At the PBEsol level, Ga3SbN3As [No. 156] shows a volume of 15.4 Å³ per atom.
According to mBEEF, SrCuGe [No. 187] has a volume of 23.8 Å³ per atom.
At the PBEsol level, GaVO4 [No. 82] shows a lowest optical phonon at the zone centre (negative if imaginary) of 64.82 cm⁻¹, a mean electronic relative permittivity of 2.856, a long-wavelength refractive index (mean over directions) of 1.690 and a birefringence (extraordinary less ordinary index) of 0.008.
At the r2SCAN level, BaGaSi [No. 187] shows a density of states within about 0.4 eV of the Fermi level of 0.423 states/eV per atom, a highest zone-centre vibration of the computed cell of 350.1 cm⁻¹ and an energy of mixing from BaSi2 and BaGa2 in the P-3m1 structure of -53.24 meV/atom.
According to HSE06, CdSn3Se4 [P4/mmm] has a density of states within about 0.2 eV of the Fermi level of 0.046 states/eV per atom, a shear modulus (Hill average) of 29.00 GPa, a Young's modulus (Hill average) of 73.68 GPa, an elastic constant C11 of 89.26 GPa, an elastic constant C12 of 49.46 GPa and an elastic constant C13 of 18.93 GPa.
At the PET-OMAD-S (machine-learned potential) level, ordered In0.5Ga0.5P [No. 160] shows a volume of 22.7 Å³ per atom.
According to HISS, MnCo4 [No. 87] (remark: doubtful: it relaxed to a cell whose proportions differ from the given one's by over 8%) has a computed band gap of 0.00 eV.
According to r2SCAN+rVV10, NaIn3 [No. 139] has a volume of 24.7 Å³ per atom.